(101)-oriented alpha-cristobalite SiO2 with 4.9 Q3 Si-OH surface sites per nm², band of the symmetric N-C stretch of CH3 bonded to N (mixed with the rock of CH3 bonded to N; Si-N stretch of N bonded to two C and Si; the higher in wavenumber of 2 such; one mode per cell) at the reacting site after the step Hf-O-H* + SiH(NMe2)3 → Hf-O-SiH(NMe2)2* + HNMe2 (earlier: HfCl4 binds at O-H and loses Cl as HCl, then H2O replaces the grafted group's Cl with OH, releasing HCl (three times)), cell area 1.6 nm²
functional: rev-vdW-DF2
remark: not checked against measurements; the product may have lower forms
infrared band strength per cell for out-of-plane polarisation: 25 km/mol

amorphous InGaZnO4 with a surface OH density of 6.9 nm⁻², band of the Ga-O stretch of OH bonded to Ga and Hf (one mode per cell) at the reacting site after the step O-H* + HfCl4 → O-HfCl3* + HCl, cell area 1.2 nm²
functional: rev-vdW-DF2
remark: not checked against measurements; one small patch, and a learned potential made the glass; the product may have lower forms
infrared band strength per cell for out-of-plane polarisation: 18 km/mol